Computed values

* orthorhombic W₂B₃ in Imm2, (010)-oriented surface, 12.3 Å film: HISS (remark: doubtful: it includes the strain energy of another functional's geometry) γ_surf 3.92 J/m^2
* tetragonal SrCu₂As₂ in P4/nmm, (100)-oriented surface, 8.5 Å film: HSE06 electron work function 4.19 eV
* hexagonal BaSi₂ (barium disilicide) in P6/mmm, neutral sulfur in an interstitial position, 36-atom cell, Ba-rich: LDA (remark: doubtful: it includes the strain energy of another functional's geometry) formation energy E_f -0.08 eV
* orthorhombic ordered Sn₀.₂₅Ge₀.₇₅ in Imm2, (010)-oriented surface, 13.7 Å film, hydrogen-capped: HSE06 (remark: doubtful: it includes the strain energy of another functional's geometry) surface energy γ relative to the bulk crystal and gas-phase H₂ 0.263 J/m^2